When Mg randomly substituted for Ru in cubic RuAl (space group Pm-3m) (2.8 defects per 100 lattice sites, i.e. 6% of the Ru sublattice) is calculated with DFT (PBEsol), the atomic RMSD from ideal lattice sites is 0.09 Å and the largest principal lattice strain in any cell vs. the perfect crystal at the same volume (±2 points) is 0.3 %. When randomly placed interstitial O atoms in Ni3Al (space group Pm-3m) (2.9 per 100 lattice sites, begun with parallel moments) is calculated with DFT (PBEsol), the atomic RMSD from ideal lattice sites is 0.07 Å, the largest principal lattice strain in any cell vs. the perfect crystal at the same volume (±2 points) is 0.1 %, the average number of aluminum atoms coordinating an interstitial is 2 and the average number of nickel atoms coordinating an interstitial is 4. We ran DFT (PBEsol) on antisite mixing between the sublattices of tetragonal Al₃Ti (space group I4/mmm) (D0₂₂, order parameter η = 0.50, η = 1 for full order and 0 for a random solution, moments initially aligned) (remark: a cell changed shape, which a film might not allow; relaxed without spin) and found that its atomic RMSD from ideal lattice sites is 0.08 Å and its largest principal lattice strain in any cell vs. the perfect crystal at the same volume (±2 points) is 5.5 %. We ran DFT (PBEsol) on S randomly substituted for Al in cubic Al₃Sc (space group Pm-3m) (2.9 defects per 100 lattice sites, i.e. 4% of the Al sublattice) and found that its atomic RMSD from ideal lattice sites is 0.11 Å and its largest principal lattice strain in any cell vs. the perfect crystal at the same volume (±2 points) is 1.0 %. When Co randomly substituted for Al in cubic CoAl (space group Pm-3m) (defect concentration 6% on the Al sublattice, 2.8 per 100 sites overall, FM starting configuration) is calculated with DFT (PBEsol), the atomic RMSD from ideal lattice sites is 0.02 Å and the largest principal lattice strain in any cell vs. the perfect crystal at the same volume (±2 points) is 0.1 %. We ran DFT (PBEsol) on Re randomly substituted for Ti in orthorhombic TiSi₂ (space group Fddd) (2.9 defects per 100 lattice sites, i.e. 9% of the Ti sublattice) and found that its atomic RMSD from ideal lattice sites is 0.02 Å and its largest principal lattice strain in any cell vs. the perfect crystal at the same volume (±2 points) is 0.2 %. When randomly placed Zr atoms on Ru sites in Ru (space group P63/mmc) (6.2 per 100 lattice sites) is calculated with DFT (PBEsol), the atomic RMSD from ideal lattice sites is 0.07 Å and the largest principal lattice strain in any cell vs. the perfect crystal at the same volume (±2 points) is 0.4 %. We ran DFT (PBEsol) on randomly placed F atoms on N sites in Ta2N (space group P-3m1) (12.1 per 100 lattice sites, or 36% of the N sites) (remark: the lattice partly rebuilt itself on relaxing; a cell changed shape, which a film might not allow) and found that its atomic RMSD from ideal lattice sites is 0.50 Å and its largest principal lattice strain in any cell vs. the perfect crystal at the same volume (±2 points) is 4.0 %. We ran DFT (PBEsol) on randomly placed F atoms on Rh sites in Rh (space group Fm-3m) (2.9 per 100 lattice sites) (remark: many defects may have changed form on relaxing) and found that its atomic RMSD from ideal lattice sites is 0.11 Å and its largest principal lattice strain in any cell vs. the perfect crystal at the same volume (±2 points) is 0.1 %. When randomly placed Ar atoms on Cu sites in Cu (space group Fm-3m) (2.9 per 100 lattice sites) is calculated with DFT (PBEsol) (remark: the lattice partly rebuilt itself on relaxing; a cell changed shape, which a film might not allow), the atomic RMSD from ideal lattice sites is 0.32 Å and the largest principal lattice strain in any cell vs. the perfect crystal at the same volume (±2 points) is 6.2 %.